Calculations on Au2Sc7Se2 in Imm2 with DFT (r2SCAN) yield a total spin moment (SOC included) of 1.83 μB per formula unit. With DFT (r2SCAN), we obtain for Bi2MoZr6 in P-62m a L* value of 77, an a* of 0.00, a b* of 2 and a CIELAB chroma of 2. With DFT (r2SCAN), we obtain for Pt2WV in Cmmm an average Bader volume of V of 9.8 Å³, an average Bader volume of W of 14.0 Å³ and an average Bader volume of Pt of 17.7 Å³. Calculations on CsHP2O6 in P-1 with r2SCAN shifted to the HSE06 gap yield a photon energy hν at the 1 per micron onset of direct absorption of 8.03 eV, a calculated optical absorption onset relative to Eg of 0.79 eV, a photon energy hν at the 10 per micron onset of direct absorption of 9.26 eV, an optical absorption coefficient for vertical transitions at a wavelength of 589 nm of 0.00 per μm and a limiting efficiency of a 0.5-micrometre-thick solar cell based on the direct absorption spectrum of 0.0 %. Calculations on Ba2Y2O5 in C2/m with DFT (r2SCAN) yield an electron mass 6° off the a-axis of 0.58 m_0, an electron effective mass me* along the b direction of 0.76 m_0 and an effective electron mass at 6° to the ab-plane normal of 0.97 m_0. Calculations on recoil-free γ-ray resonance absorption by tin-119 in SnPtSrGe2 in I4mm with DFT (r2SCAN) yield a Sn isomer shift relative to CaSnO3 or SnO2 of 2.00 mm/s, a Mössbauer quadrupole splitting of tin of 0.77 mm/s, a Sn-site Vzz of -9.31 ×10²¹ V/m² and an asymmetry parameter η of the Sn EFG tensor of 0.00. With r2SCAN+U+rVV10, we obtain for VCdCsCl6 in C2 a hole eff. mass (4° from a) of 7.3 m_0, a hole mass along the b-axis of 36 m_0 and a mh at 4° to the (001) plane normal of 45 m_0. Calculations on HfCr2KO8 in C2/m with r2SCAN+U yield a Cr–O nearest-neighbor distance of 1.59 angstrom, a Hf–O nearest-neighbor distance of 2.05 angstrom and a K–O nearest-neighbor distance of 2.82 angstrom. With DFT (r2SCAN), we obtain for CaTeF6 in Fm-3m a pressure derivative of the band gap of 2.0 meV/GPa, a calculated derivative of the band gap with respect to ln V of -0.11 eV, a calculated volume deformation potential of the minimum direct band gap of -0.11 eV and a B of 56.7 GPa. Calculations on MnCaRb2I6 in R-3 with r2SCAN+U+rVV10 yield a Mn–I nearest-neighbor distance of 2.91 angstrom, a Ca–I nearest-neighbor distance of 3.09 angstrom and a Rb–I nearest-neighbor distance of 3.62 angstrom. With DFT (r2SCAN), we obtain for CuPt2Rh in R-3m an average imaginary part of the interband relative permittivity (800–2500 nm) of 75. Calculations on Au3La6N in P21/c with DFT (r2SCAN) yield a ⟨q_Bader⟩(La) of 1.20 e, a ⟨q_Bader⟩(Au) of -1.79 e and a ⟨q_Bader⟩(N) of -1.86 e. Calculations on CH3EuO7S in P43 with r2SCAN+rVV10 yield a hole effective mass in the ab plane of 42 m_0 and a hole effective mass along c of 24 m_0. With r2SCAN+rVV10, we obtain for SnBa3Te4 in P4/mmm a splitting of the top two valence bands of 0.68 eV. With DFT (r2SCAN), we obtain for V2NaSe3S in Pm a μ_0M_s of 0.23 T. Calculations on Li8NpO6 in R-3 with r2SCAN+U yield a ⟨q_Bader⟩(Li) of 0.88 e, a ⟨q_Bader⟩(Np) of 2.38 e and a ⟨q_Bader⟩(O) of -1.57 e.